According to HSE06, orthorhombic perovskite ScAlO3 has a theoretical lowest direct bandgap of 6.74 eV.
At the r2SCAN level, Co2TiSi (211) (Fm-3m) shows a work function of 3.9 eV.
According to r2SCAN, TaMo5HTe8 (001) (P-1) has a work function of 4.9 eV.
At the r2SCAN level, the (11-22) surface of LiMgAlO3 (P3112) shows a surface energy σ of 1.1 J/m^2.
According to HSE06, LuNiAs (F-43m) has a theoretical lowest direct bandgap of 1.43 eV and a theoretical E_g^SOC of 0.67 eV.
According to r2SCAN, perovskite SrCrO3 has an incompressibility of 194 GPa. As measured, SrCrO3 (Pm-3m) has a bulk modulus of 178 GPa (perovskite, 298 K, high-pressure x-ray diffraction).
According to r2SCAN, Ta49Si23 (P422) has a formation energy of -0.6 eV atom⁻¹.
At the r2SCAN level, NaP (P212121) (no spin) shows a mass per unit volume of 2.11 g/cc and a cohesive energy of 2.74 eV atom⁻¹.
At the DD-r2SCANH level, (SF6)(F2) (P-1) shows a theoretical VBM–CBM gap of 13.0 eV.
At the r2SCAN level, Ca2Pt3Ga (R-3m) shows a formation energy of -1.1 eV atom⁻¹.
According to HSE06 (on a learned potential's structures, which DFT didn't relax again where its forces were small, with any size correction from that potential's own relaxations, and in HSE06's lattice), MgTiN2 (R-3m) (ion: Cu, by: interstitial, directions: 1) (remark: here with no correction for the supercell's size) has a lowest barrier to long-range interstitial Cu migration with the HSE06 hybrid functional of 0.91 eV.
According to r2SCAN+rVV10, Bi4TeSe5 (P-3m1) has an atomic volume of 31 Å3/atom.
According to r2SCAN, V17S32 (R3m) has a total magnetic moment per atom of 0.2 μB/atom.
According to r2SCAN, CrNiB3 (111) (Cmcm) has a surface energy σ of 2.1 J/m^2.
At the r2SCAN+rVV10 level, Ag2CdSnSe2S2 (P2/m) shows a G of 29 GPa and a modulus of elasticity of 77 GPa.
At the r2SCAN+U level, Fe2Si2O7 (C2/m) shows a theoretical lowest direct bandgap of 2.66 eV.
At the r2SCAN+U+rVV10 level, Cu5TaO6 (100) (C2/m) shows a surface energy σ of 0.8 J/m^2.
At the r2SCAN level, Lu6Ta3C8 (P-31m) shows an atomic volume of 14 Å3/atom.
At the r2SCAN level, CmGe26Si26P (R3m) shows a mass per unit volume of 4.11 g/cc, an energy above the convex hull of competing phases of 97 meV per atom and a cohesive energy of 4.21 eV atom⁻¹.
At the HSE06 level, Sc2Te3 (R-3c) shows a theoretical lowest direct bandgap of 1.11 eV and a theoretical E_g^SOC of 0.71 eV.
According to r2SCAN+rVV10, Li2CdGeSe4 (I-42m) has a total magnetic moment per atom of 0.0 μB/atom.
According to r2SCAN+rVV10, Mg4ZnS5 (I4/m) has a formation energy of -1.5 eV atom⁻¹.
At the r2SCAN level, CsSrDySe3 (P2_1/c) shows a mass per unit volume of 5.30 g/cc and an energy above the convex hull of competing phases of 38 meV per atom.
According to HSE06, K3Hg6Cd2VS12 (I222) has a theoretical VBM–CBM gap of 0.8 eV.
At the r2SCAN level, CsTi4O8 (C2/m) (remark: the magnetic order is undecided) shows a maximum on-site magnetic moment of 0.19 Bohr magnetons, a net magnetization of 0.06 T, a magnitude of the spin polarisation of the Fermi-level density of states of 100 % and an E(lowest non-FM order) − E(FM) of 0.0 meV per magnetic atom.
At the r2SCAN level, Sc2C3 (110) (I4/mmm) shows a surface energy σ of 1.4 J/m^2.
According to r2SCAN, ScTiGa4 (I-4m2) has an incompressibility of 97 GPa.
At the r2SCAN+U+rVV10 level, Cu2SO4 (110) (I4_1/a) shows an IP of 6.0 eV.
At the r2SCAN+rVV10 level, Na4P2Se6 (P1) shows a formation energy of -0.8 eV atom⁻¹.
At the r2SCAN level, RbHfAsS (P21/c) shows a formation energy of -1.3 eV atom⁻¹.
According to r2SCAN, LiZr4Zn7 (P2/m) has an incompressibility of 103 GPa.
At the HSE06 level, BaSnN2 (P4/nmm) shows a total magnetic moment per atom of 0.0 μB/atom.